Simulation summary

Compound & System & Method & Remark & Result \\
\hline
interstitial hydrogen in amorphous indium tin oxide (In:Sn = 5:1) & Fermi level at the conduction band minimum, against ½H2 & r2SCAN meta-GGA & a learned potential made the glass; not checked against measurements; some of its traps are shallow in r2SCAN, and may ionise in a larger cell & site-to-site standard deviation of the formation energy in charge state -1 0.60 eV \\
interstitial hydrogen in amorphous indium tantalum oxide (In:Ta = 5:1) & Fermi level at the conduction band minimum, against ½H2 & HSE06 (relaxed in HSE06) & a learned potential made the glass; not checked against measurements; single trapped electrons weren't searched, and may be lower in hybrids & RMS deviation of the formation energy from its site average (q = -1, q = -1 limited to hydride configurations) 0.32 eV \\